We ran PBE0-D3(BJ)//ωB97X-D3(BJ) on the gas-phase dissociative electron attachment e⁻ + InMe2(OCH2CF3) → InMe(OCH2CF3) + CH3⁻ (remark: not checked against measurements) and found that its reaction threshold energy from thermochemistry at 0 K is 2.65 eV.
We ran r2SCAN+rVV10 on an Al atom (in CH3AlCl; bonded to C and Cl, and to 2 O of the surface) of the adsorbed product of the step O-H* + AlMe2Cl → O-AlMeCl* + CH4 on α-cristobalite SiO₂(101) surface with 4.9 single silanol groups per nm² (adsorbed at an areal density of 0.61/nm²) (remark: the product may have lower forms) and found that its length of the Al–C bond is 1.94 Å, its length of the Al–Cl bond is 2.15 Å, its smallest r(Al–O) to a substrate atom is 1.73 Å, its longest adsorbate–surface Al–O bond is 1.95 Å and its height along the surface normal, measured from the adsorbate-free slab's topmost heavy atom is 0.9 Å.
We ran r2SCAN+rVV10 on the band of the bend of CH bonded to two C and Hf (mixed with the rock of CH3 bonded to N; the 3rd highest in wavenumber of 6 such; 2 modes per cell) at the reacting site after the step Si-H* + HfCp(NMe2)3 → Si-Hf(C5H5)(NMe2)2* + HNMe2 on Si(100)-(2×1), with one H on each dimer atom (1.2 nm² cell) (remark: the product may have lower forms) and found that its relative weight of the specified vibration in the band is 60 %.
When the initial uptake of (cyclopentadienyl)tris(dimethylamido)hafnium after the inhibitor 1,3-dimethylimidazol-2-ylidene (100 Pa; a full layer wherever it stays) on clean Ru(0001) vs. amorphous HfO₂ with 6.7 OH/nm² (gas-phase precursor at a pressure of 10 Pa) is calculated with transition-state theory on optB88-vdW//r2SCAN+rVV10 (no better than guessing on published processes) (remark: r2SCAN+rVV10 missed its lab check on sticking probabilities; first steps on ideal surfaces, not a film's selectivity; one patch of a glass that a learned potential made; the limits are for a further step that takes 1 s or no time; this approach missed its lab check on selectivity; uptake on Ru(0001) may be too low), the lower limit of log_10[R_uptake(Ru(0001))/R_uptake(HfO₂)] at 250 °C is -40.6 and the orders of magnitude by which uptake on Ru(0001) is faster than on HfO₂ at 250 °C, upper limit is -38.8.
We ran r2SCAN meta-GGA on an O atom (bonded to 1 In, 1 Ga and 1 Zn; 3.24 Å from the defect) at interstitial H (charge +1; as a hydroxyl; nearest metals Ga at 2.4 Å, Ga at 2.5 Å, Zn at 2.9 Å, Zn at 3.1 Å and Ga at 3.2 Å) in InGaZnO₄ in a low-density amorphous state at 5.24 g/cm³ (remark: not checked against measurements; a learned potential made the glass; without the cell's charged background, about 0.2 eV higher per unit of positive charge; with the core hole its sign may differ) and found that its initial-state O 1s core-level shift (CLS) from the mean O binding energy in the defect-free film is -0.15 eV and its initial-state ΔBE(O 1s) vs. the same atom without the defect is 0.04 eV.
We ran r2SCAN with HSE06 band edges on the P_O defect in ordered Hf₀.₅Zr₀.₅O₂ [P-1] (ordered alloy, 2i site coordinated by 1 Hf, 2 Zr and 1 O (mean distance 2.20 Å), growth conditions minimizing the formation energy, μ_P = 0 eV and μ_O = -3.99 eV referenced to the elemental phases) (remark: not checked against measurements) and found that its formation energy (charge +3, Fermi level at VBM) is -4.99 eV, its formation energy (charge +2, Fermi level at VBM) is -1.80 eV, its formation energy (charge +1, Fermi level at VBM) is 0.78 eV, its formation energy (charge 0, Fermi level at VBM) is 4.33 eV, its formation energy (charge -1, Fermi level at VBM) is 7.48 eV and its midgap formation energy is 3.08 eV.
When the reaction N-H* + SiMe2(NMe2)2 → N-SiMe2(NMe2)* + HNMe2 (SiMe2(NMe2)2 = bis(dimethylamino)dimethylsilane) on amorphous Si₃N₄ with 4.3×10¹⁴ cm⁻² NH₂ and 4.3×10¹⁴ cm⁻² NH (A = 1.16 nm², P = 10 Pa) is calculated with transition-state theory on r2SCAN+rVV10 (remark: this method missed its lab check on sticking probabilities; its edge-sharing tetrahedra may be unusually reactive; one patch of a glass that a learned potential made; the slab has a lower form), the log10 of the net rate per site in s⁻¹ at 150 °C, for this reaction in the absence of competing ones is -11.9, the log10 of the net rate per site in s⁻¹ at 250 °C, for this reaction in the absence of competing ones is -10.2, the log10 of the net rate per site in s⁻¹ at 350 °C, for this reaction in the absence of competing ones is -9.0 and the log10 of the net rate per site in s⁻¹ at 450 °C, for this reaction in the absence of competing ones is -8.1.
We ran r2SCAN meta-GGA on a Ga atom (bonded to 4 O at 1.82 to 1.85 Å) in amorphous Ga-Zn oxide (Ga:Zn = 2:1) (defect-free, quenched sample 2) (remark: such values missed their lab check; a learned potential made the glass) and found that its C_Q (e²qQ/h) of ⁷¹Ga is 17.5 MHz and its EFG asymmetry parameter η is 0.51.